Simulation summary

1. bare (101) surface of anatase TiO2, surface Ti atom (bonded to 5 O, and to I of the adsorbate; 0.8 Å below the adsorbate-free surface's top heavy atom; one of 3 alike) beside intact adsorbed HfI4, at a coverage of 0.86/nm²: PBEsol ΔSCF on r²SCAN+rVV10 geometries (remark: its lab check passed, but had no case like this; its calibration, in a metal, may not carry over; less sure, as electrons probably drifted into a level that the hole pulls down; less sure for a transition metal in a compound) BE(Ti 2p3/2) relative to E_vac of the surface prior to adsorption (single-line experimental calibration) 462.63 eV